Q: What does PBEsol give for orthorhombic W₅Re₂C₇ in Amm2?
A: The shear modulus is 307 GPa and the elastic modulus (E) is 741 GPa.

Task: estimate the r2SCAN result for monoclinic BiO₂ in C2/c.
Answer: shear modulus 46 GPa and elastic modulus (E) 115 GPa

Task: estimate the r2SCAN result for tetragonal Ba₂TiO₄ in I4/mmm.
Answer: shear modulus 58 GPa and elastic modulus (E) 148 GPa

Q: What does PBEsol give for triclinic BaBiO₃ in P1̄?
A: The shear modulus is 39 GPa and the elastic modulus (E) is 102 GPa.